When Cu2SO (Fmmm, orthorhombic) is calculated with MACE-MPA-0 (machine-learned potential), the heat of formation is -0.35 eV/atom.
When Hg3Zn4Se7 (R3) is calculated with PET-OMat-S (machine-learned potential), the bulk modulus B_0 is 49 GPa.
When Sr2Ca2Mg2AsP3 (Cm, monoclinic) is calculated with MACE-MPA-0 (machine-learned potential), the heat of formation is -1.07 eV/atom.
We ran r2SCAN on HgLaScCd (F-43m, cubic) and found that its lowest Γ-point phonon frequency excluding acoustic modes (imaginary reported as negative) is 61.38 cm⁻¹.